Computed values

(0001)-oriented α-quartz (SiO2) with surface fluorine at an areal density of 9.7 atoms/nm², etch step (*O)SiF3 + H2O(g) → *OH + SiF3(OH)(g) (H2O breaking the last Si-O back bond; once the site has reacted with 1 HF), cell area 1.44 nm²; transition-state theory on r2SCAN+rVV10 (remark: this method missed its lab check on barriers); log10 of the rate of passage through the TS in s⁻¹ per free site from the gas-phase reactant at 1 Torr and 25 °C: -10.9; log10 of the rate of passage through the TS in s⁻¹ per free site from the gas-phase reactant at 1 Torr and 250 °C: -5.6; log10 of the rate of passage through the TS in s⁻¹ per free site from the gas-phase reactant at 1 Torr and 600 °C: -2.7; common logarithm of the rate coefficient in s⁻¹ for crossing the barrier from the adsorbed state at 25 °C: -6.2; common logarithm of the rate coefficient in s⁻¹ for crossing the barrier from the adsorbed state at 250 °C: 1.1; common logarithm of the rate coefficient in s⁻¹ for crossing the barrier from the adsorbed state at 600 °C: 4.9